| crystal | system | method | remark | result |
|---|---|---|---|---|
| a-CaMgSi$_2$O$_6$ | reaction Mg-O + NH3 → Mg-NH2 + H-O of one molecule with one Mg-O bond, one 1.99-Å bond chosen as typical, the Mg under attack bonded to 5 O, the departing O to 1 Si, 1 Mg and 1 Ca at 101° and 114° to that bond | r²SCAN+rVV10 | a learned potential made the glass; other bonds change too | zero-point contribution to the precursor-state energy (referenced to the gas-phase molecule and pristine glass) 0.13 eV |
| a-GeSe$_2$ | reaction Ge-Se + NH3 → Ge-NH2 + H-Se of one molecule with one Ge-Se bond, for cleavage of one 2.37 Å bond selected for a low transition-state energy, where the attacked Ge has 4 Se neighbors and the departing Se has 2 Ge neighbors, with an Ge–Se–Ge angle of 101° | r²SCAN+rVV10 | a learned potential made the glass | zero-point contribution to the precursor-state energy (referenced to the gas-phase molecule and pristine glass) 0.11 eV; ZPE correction to the reaction energy (from the gas-phase molecule and pristine glass) -0.03 eV |